Calculations on rhombohedral bismuth scandium sulfide (BiScS3) (R3c, no. 161) with strained cells' levels (r2SCAN, without spin-orbit coupling) yield a deformation potential E_def of the valence band of 0.3 eV. Calculations on monoclinic magnesium zirconium oxide (Mg2ZrO4) (C2/m, no. 12) with hybrid DFT (HSE06) yield a computed smallest valence-to-conduction band separation at the same k-point of 5.57 eV. With DFT (r2SCAN), we obtain for the (510) surface of Mg5Se4S (Cmc21) an E_vac − E_VBM of 6.43 eV. With DFT (r2SCAN), we obtain for monoclinic CsSbS2 (P2_1/c, no. 14) an ion-clamped dielectric constant of 5.21.